formula & symmetry & system & theory & remark & result \\
\hline
Tm$_{3}$InN & Pm$\bar{3}$m & (100)-oriented surface & DFT-r2SCAN & on the Tm2N side of (100), next to In and Tm & barrier to splitting adsorbed N2 in r2SCAN 1.99 eV; energy of N2's fragments side by side in r2SCAN -5.31 eV \\
MgCu2-type BaPt$_{2}$ & - & (111)-oriented surface & DFT-r2SCAN & on (111), next to Ba and Pt & barrier to splitting adsorbed N2 in r2SCAN 3.56 eV; barrier to splitting gaseous N2 in r2SCAN 2.30 eV; energy of N2's fragments side by side in r2SCAN 2.06 eV; transition-state energy for splitting N2 in r2SCAN 2.296 eV \\